Computed values

r²SCAN run on ScSi2NbO8 (No. 119), -3.6% biaxial strain in the (110) plane finished: strain along the (110) plane normal = 4.158 %